Calculated properties

At the DFT-r2SCAN level, NaPtPb2 (Cmcm) shows an E_form of -0.3 eV atom⁻¹.

At the DFT-r2SCAN level, Ga3CuCa3Si2 (P-62m) shows an E_form of -0.5 eV atom⁻¹.

According to DFT-r2SCAN, SrBeZr2N4 (Cmcm) has an E_form of -1.7 eV atom⁻¹.

According to DFT-r2SCAN, Pt6Co7 (R-3m) has an E_form of -0.1 eV atom⁻¹.

According to DFT-r2SCAN, FrRb2Ga9 (I-4m2) has an E_form of -0.2 eV atom⁻¹.

At the r2SCAN+rVV10 level, C14H20MnN2O10 (P-1) shows an E_form of -0.6 eV atom⁻¹.

At the r2SCAN+rVV10 level, ZrN2H4F2 (C2/m) shows an E_form of -1.6 eV atom⁻¹.

At the DFT-r2SCAN level, BiSc6Se5 (C2/m) shows an E_form of -1.6 eV atom⁻¹.

At the DFT-r2SCAN level, CrTa5 (C2/m) shows an E_form of 0.1 eV atom⁻¹.

According to r2SCAN+rVV10, U2La2Se9 (Pmma) has an E_form of -1.7 eV atom⁻¹.

According to DFT-r2SCAN, La2Pt4GaSb3 (P-4m2) has an E_form of -1.0 eV atom⁻¹.

At the r2SCAN+rVV10 level, C10H10Cl4OTi2 (P21/c) shows an E_form of -0.6 eV atom⁻¹.

At the DFT-r2SCAN level, IrErSi (Pnma) shows an E_form of -1.2 eV atom⁻¹.

According to DFT-r2SCAN, ZrHf2Mg (P4mm) has an E_form of 0.0 eV atom⁻¹.

According to r2SCAN+U, MnCo2Na2O6 (C2/m) has an E_form of -1.7 eV atom⁻¹.

According to DFT-r2SCAN, HgCaLi2Cl6 (R3) has an E_form of -1.9 eV atom⁻¹.

At the DFT-r2SCAN level, Ni19Dy3B10 (C2/m) shows an E_form of -0.4 eV atom⁻¹.

At the DFT-r2SCAN level, HfPd14Al (P4/mmm) shows an E_form of -0.4 eV atom⁻¹.

According to r2SCAN+rVV10, Ta3TeI7 (P63mc) has an E_form of -0.6 eV atom⁻¹.

At the DFT-r2SCAN level, Mg8PdCu2 (Immm) shows an E_form of -0.1 eV atom⁻¹.

According to DFT-r2SCAN, Mn2Ca3Li4N6 (C2/m) has an E_form of -0.8 eV atom⁻¹.

According to DFT-r2SCAN, Cu3Na2CsAs2 (R-3m) has an E_form of -0.4 eV atom⁻¹.

At the r2SCAN+rVV10 level, Y10Bi3Te3 (P-62m) shows an E_form of -1.0 eV atom⁻¹.

At the r2SCAN+U level, FeMn7Ca3Sr5O24 (Cm) shows an E_form of -2.5 eV atom⁻¹.